Computed values

According to r²SCAN+rVV10, LiBeP (R3m) has a modulus of rigidity of 66 GPa and a Young's modulus (Y) of 156 GPa. At the DFT-r2SCAN level, Al7GeSc3Zn (I4/mmm, tetragonal) shows a modulus of rigidity of 68 GPa and a Young's modulus (Y) of 163 GPa. At the DFT-PBEsol level, Ta11Ti4 (C2/m, monoclinic) shows a modulus of rigidity of 51 GPa and a Young's modulus (Y) of 141 GPa. At the r²SCAN+rVV10 level, Sb2SrZn2 (Pnma, orthorhombic) shows a modulus of rigidity of 22 GPa and a Young's modulus (Y) of 56 GPa. According to r²SCAN+rVV10, CsCuS3Te (P2_13, cubic) has a modulus of rigidity of 5 GPa and a Young's modulus (Y) of 13 GPa. According to DFT-r2SCAN, NbTi2VW2Zn (I4mm, tetragonal) has a modulus of rigidity of 39 GPa and a Young's modulus (Y) of 108 GPa. According to DFT-r2SCAN, B6MgScTi (P6/mmm, hexagonal) has a modulus of rigidity of 174 GPa and a Young's modulus (Y) of 402 GPa. According to r²SCAN+rVV10, Ba3S3SbScTe (P-3, trigonal) has a modulus of rigidity of 19 GPa and a Young's modulus (Y) of 49 GPa. At the DFT-r2SCAN level, HfN2Zn (Pna2_1, orthorhombic) shows a modulus of rigidity of 51 GPa and a Young's modulus (Y) of 137 GPa. At the DFT-r2SCAN level, InNi3Sb2Y3 (Imm2, orthorhombic) shows a modulus of rigidity of 43 GPa and a Young's modulus (Y) of 112 GPa. According to DFT-PBEsol, Al17Ga3Mo4 (C2, monoclinic) has a modulus of rigidity of 97 GPa and a Young's modulus (Y) of 231 GPa. According to DFT-r2SCAN, AsGePo3 (P2_1/m, monoclinic) has a modulus of rigidity of 10 GPa and a Young's modulus (Y) of 25 GPa. According to r²SCAN+rVV10, S11Sn3W4 (P-3, trigonal) has a modulus of rigidity of 17 GPa and a Young's modulus (Y) of 45 GPa. According to DFT-PBEsol, Ti5Ag2C3 (R-3m) has a modulus of rigidity of 71 GPa and a Young's modulus (Y) of 184 GPa. According to DFT-r2SCAN, delafossite CuGaO2 (R-3m) has a modulus of rigidity of 66 GPa and a Young's modulus (Y) of 177 GPa. At the r²SCAN+rVV10 level, BaAgP (P63/mmc) shows a modulus of rigidity of 37 GPa and a Young's modulus (Y) of 93 GPa. According to r²SCAN+rVV10, Ba5O3Se2 (Immm) has a modulus of rigidity of 23 GPa and a Young's modulus (Y) of 60 GPa. At the DFT-r2SCAN level, Li3AuZnGaAs3 (C2221) shows a modulus of rigidity of 41 GPa and a Young's modulus (Y) of 102 GPa. At the DFT-r2SCAN level, AcCu2Al3 (P6/mmm) shows a modulus of rigidity of 53 GPa and a Young's modulus (Y) of 134 GPa. According to DFT-r2SCAN, NaP2S6Sb (P2_1, monoclinic) has a modulus of rigidity of 10 GPa and a Young's modulus (Y) of 24 GPa. According to DFT-PBEsol, rock-salt LuTe (Fm-3m) has a modulus of rigidity of 21 GPa and a Young's modulus (Y) of 58 GPa. According to DFT-r2SCAN, BaFH2Na (Pnma, orthorhombic) has a modulus of rigidity of 17 GPa and a Young's modulus (Y) of 42 GPa. According to DFT-PBEsol, HfMgO2 (P6_3/mmc, hexagonal) has a modulus of rigidity of 143 GPa and a Young's modulus (Y) of 343 GPa. According to r²SCAN+rVV10, SrCuPH (P4/nmm) has a modulus of rigidity of 39 GPa and a Young's modulus (Y) of 96 GPa.